At the r2SCAN+rVV10 level, a surface Ir atom (bonded to 9 Ir, and to C of the adsorbate; 0.2 Å above the adsorbate-free surface's top heavy atom; one of 2 alike) beside reacted W(CO)6 (split into C4O4W (on Ir) and 2 × CO (on Ir)) on bare Ir(111) surface (0.98 nm⁻² coverage) (remark: other products may be lower) shows a lower end of the Ir–Ir bond-length range of 2.70 angstrom, a longest Ir–Ir bond length of 2.85 angstrom and an Ir–C bond length to the adsorbate of 1.83 angstrom.